| compound | symmetry | system | theory | remark | result |
|---|---|---|---|---|---|
| AlCdCoRh | F-43m | - | PBEsol | - | E_form -0.24 eV atom⁻¹ |
| BaMnOsO6 | P-31c | - | r2SCAN | - | largest local magnetic moment (spin contribution) 2.696 μB |
| BaSeBr | Immm | - | HSE06 | - | theoretical min. direct gap 2.907 eV |
| MoNb2TaC4 | Cm | +5.4% shear, axes [100] and [010] | HSE06 | - | theoretical energy band gap 0.00 eV |
| BiIn2Ca | P4/mmm | - | PBEsol | - | E_form -0.42 eV atom⁻¹ |
| AlPdZrLi | P-43m | - | WC | - | density of states N(E) averaged over approximately E_F ± 0.4 eV 0.309 states/eV per atom |
| InTi4N3 | P63/mmc | - | HSE06 | - | theoretical energy band gap 0.00 eV |
| aluminum oxide bromide | Pmmn | - | rVV10 | - | directionally averaged hole effective mass (harmonic mean) 1.096 m_e; Voigt–Reuss–Hill shear modulus 32.50 GPa; Hill-averaged Young's modulus 80.66 GPa; Voigt-Reuss-Hill Poisson ratio ν_VRH 0.241 |
| InAu2Pd | P3m1 | under uniaxial strain of -0.75% in the [11-20] direction | MACE-MPA-0 (machine-learned potential) | - | volume 18.7 Å³/atom |
| Ge2Pb7C3 | Cm | - | optB88-vdW | - | density of states N(E) averaged over approximately E_F ± 0.4 eV 0.376 states/eV per atom |
| Ni2ZrGe | P63/mmc | (0001) in-plane biaxial strain of +1.6% | SevenNet-0 (machine-learned potential) | - | elastic strain energy 5.344 meV per atom; average in-plane stress (σ_xx + σ_yy)/2 (tensile > 0) 3.612 GPa |
| Ga5InAsSb5 | P3m1 | using the InAl5AsSb5 cell parameters | HSE06 | - | theoretical energy band gap 0.49 eV |
| C4H8I4Sn | P-421c | - | PBEsol+D3(BJ) | - | theoretical energy band gap 3.04 eV |
| MnHgF2 | C2/m | +2% biaxial strain in the (001) plane | r2SCAN | - | largest local magnetic moment (spin contribution) 4.615 μB |
| Zr2HfS3Te3 | Cm | pressure: 1.5 GPa | r²SCAN+D3(BJ) | - | lattice parameter a 19.54 angstrom; b 3.749 angstrom; unit-cell parameter c 6.339 angstrom; density ρ 6.028 g/cm^3; average distance from each atom to its closest neighbor 2.634 angstrom; smallest first-neighbour distance of hafnium 2.474 angstrom |
| Al8Ni2Co | P-1 | - | MACE-MPA-0 (machine-learned potential) | - | bulk modulus 99 GPa |
| Sn3CdMg2O6 | Cm | +4.5% shear, axes [100] and [010] | MGGAC | - | CBM effective mass 0.30 m_e |
| Ni3Cr | Pmmn | - | TM | - | net magnetic moment μ 0.25 Bohr magnetons per atom |
| Sn2TiO6 | P-31m | - | rigid-ion Morse (force field) | - | Voigt–Reuss–Hill shear modulus 111.5 GPa; Hill-averaged Young's modulus 283.4 GPa; second-order elastic constant C11 381.8 GPa; second-order elastic constant C12 132.6 GPa; second-order elastic constant C13 135.6 GPa; second-order elastic constant C33 293.3 GPa |
| Na2SiSe3 | Cmc21 | (001) in-plane biaxial strain of +0.5% | PBEsol | - | directionally averaged hole effective mass (harmonic mean) 0.986 m_e; elastic strain energy 0.142 meV per atom; average in-plane stress (σ_xx + σ_yy)/2 (tensile > 0) 0.279 GPa |
| ordered HgSe0.5Te0.5 | P-4m2 | - | Stillinger-Weber (force field) | - | ΔE relative to the I-42m configuration 0.524 meV per atom |
| Co6Hf4ZnMg3 | Pm | - | HISS | - | theoretical energy band gap 0.00 eV |
| Ga2ScLuO6 | P-3 | - | MACE-MPA-0 (machine-learned potential) | - | E_form -2.91 eV atom⁻¹ |
| HfZr5S6 | P-62m | - | PBEsol | without LO-TO splitting | highest phonon wavenumber at q = 0 (without LO–TO splitting) 382 cm^-1 |
| ScSbS | P4/nmm | - | optPBE-vdW | - | E_form -1.16 eV atom⁻¹ |
| zirconium(IV) molybdate | P-3m1 | under uniaxial strain of +1% in the [11-20] direction | rev-vdW-DF2 | doubtful: the cells may differ in a second way, such as a distortion that only some of them made, so their differences needn't come from the stated change | average transverse strain -3.282 % |
| Cu8PtFe2 | C2/m | - | PBEsol+SOC | - | density of states N(E) averaged over approximately E_F ± 0.4 eV 0.556 states/eV per atom; largest local magnetic moment (spin contribution) 2.617 μB; highest atom-resolved orbital moment m_L in absolute value 0.058 μB |
| Cd3Zn2SSe4 | Imm2 | - | HSE06 | - | theoretical min. direct gap 1.956 eV |
| RuCo2IrSi4 | Pmmm | - | r2SCAN | - | density ρ 9.241 g/cm^3; average distance from each atom to its closest neighbor 2.488 angstrom; lattice parameter a 3.252 angstrom; b 3.800 angstrom; unit-cell parameter c 7.612 angstrom; average nearest-neighbor distance at the 14-coordinate Ru site 2.662 angstrom |
| NbPt8 | I4/mmm | - | r2SCAN | - | volume 15.5 Å³/atom |
| InAlPSb | Pmc21 | - | r²SCANh | - | theoretical min. direct gap 1.267 eV |
| Cu3PSSe3 | Cm | - | r2SCAN | - | CBM effective mass 0.37 m_e |